| Crystal | Symmetry | Functional | Volume per atom [Å^3/atom] |
|---|---|---|---|
| scandium tellurate (Sc₂TeO₆) | P321, #150 | DFT-r2SCAN | 11.8 |
| ordered CdSnSb₀.₅P₁.₅ | C2, #5 | r²SCAN+rVV10 | 27.3 |
| Cu₂HgSiSe₂S₂ | Fmm2, #42 | DFT-r2SCAN | 20.8 |
| Na₂Dy₂B₂TeO₁₀ | P2₁/c, #14 | DFT-r2SCAN | 12.0 |